With rev-vdW-DF2, we obtain for SiClOC(CH3)(CHC(CH3)(O)) surface species on Si-terminated CoSi2(111) a nearest-neighbour O_ads–Si_surf distance of 1.73 Å, a nearest-neighbour C_ads–Co_surf distance of 2.29 Å, a nearest-neighbour C_ads–Si_surf distance of 1.95 Å, a nearest-neighbour Si_ads–Co_surf distance of 2.19 Å, a shortest bond from adsorbate Si to surface Si of 2.46 Å and a largest C-C bond length inside the adsorbate of 1.52 Å. With rev-vdW-DF2, we obtain for SiH3OC(CH3)(CHC(CH3)(O))* on Si-terminated PtSi(011) (b < a < c setting) (remark: a lower, chelated state may have been missed) a nearest-neighbour O_ads–Si_surf distance of 1.67 Å, a nearest-neighbour C_ads–Si_surf distance of 1.98 Å, a largest C-C bond length inside the adsorbate of 1.53 Å, a longest intra-adsorbate C-O bond length of 1.44 Å, an intra-adsorbate O–Si bond length of 1.66 Å and a longest intra-adsorbate Si-H bond length of 1.50 Å. With r2SCAN+rVV10, we obtain for RuO4 on the 2×1 reconstructed Si(100) surface terminated by one H per dimer atom (intact molecule, surface coverage 0.85 nm^-2) (remark: the gap nearly closes, so it's sensitive to the cell and method; at best metastable, as a reacted form is lower in r2SCAN+rVV10; a bond of the surface opens) a shortest interfacial O-Si bond, adsorbate O to substrate Si of 1.69 Å and a maximum change in Ru–O bond length upon adsorption of 0.222 Å.